- Ir5CoAl6 in Cmmm, No. 65: DFT (PBE) magnetic moment 0.05 μB/atom
- LaYAl2O6 in P4/mmm, No. 123: TPSS electron effective mass 0.47 m_e
- Mo4Se3S5 in Cm, No. 8, under biaxial strain of -1.2% in the (100) plane: r²SCAN+D3(BJ) longest distance from Mo to its first shell of neighbours 2.522 Å, strain normal to the (100) plane 0.500 %
- GaBNP in P-6m2, No. 187, under biaxial strain of +1% in the (0001) plane: HSE06@PBE theoretical band gap 1.38 eV
- TiVSe2Te2, sheet, -2% equibiaxial in-plane strain: DFT (PBE) density of states within about 0.2 eV of the Fermi level 0.566 states/eV per atom, spin polarisation near the Fermi level 31.13 %, largest spin moment on one atom 1.062 μB
- Ni2In-type CaH2 in P63/mmc: DFT (PBEsol) density 2.175 g/cm³, mean distance to the nearest neighbour 2.302 Å, lattice constant a 3.781 Å, lattice constant c 5.192 Å, shortest distance from Ca to another atom 2.183 Å [experiment: CaH2 (orthorhombic, Pnma): density 1.9 g/cm³ (calculated from unit cell)]
- Cs3NbO8 in I-42m, No. 121, constrained to the Rb3NbO8 lattice: HSE06@PBE theoretical smallest direct gap 5.372 eV
- CdHgSTe in R3m, No. 160: DFT (PBE) (remark: without LO-TO splitting) highest zone-center phonon 240 cm-1
- HfSnS2Se2 in P3m1, No. 156, under biaxial strain of -3.6% in the (0001) plane: PBE+D3(BJ) strain normal to the (0001) plane 1.922 %
- Sb4S3Te3 in C2/m, No. 12, under biaxial strain of -1% in the (001) plane: DFT-LDA energy relative to the unstrained cell 1.235 meV/atom, mean in-plane stress, positive in tension -0.717 GPa
- Cr4AlSnC2 in P-6m2, No. 187: LAK theoretical band gap 0.00 eV
- Co2PtNi in C2/m, No. 12, under biaxial strain of +1.2% in the (001) plane: MACE-MPA-0 (machine-learned potential) energy relative to the unstrained cell 3.456 meV/atom, mean in-plane stress, positive in tension 3.638 GPa
- PtNi5Al2 in R-3m, No. 166, at 4 gigapascals: DFT (PBE) theoretical band gap 0.00 eV
- SnGe in Pmma, +2.25% shear strain between [100] and [010]: GFN1-xTB (tight binding) (remark: without LO-TO splitting) highest zone-center phonon 227 cm-1
- defect chalcopyrite CdIn2Se4 in I-4: PET-MAD-S 1.6 (machine-learned potential) volume 29.3 Å³/atom
- CdI2-type MgBr2 in P-3m1: PBE+D3(BJ) lowest optical phonon at the zone centre (negative if imaginary) 93.34 cm⁻¹, mean electronic relative permittivity 3.433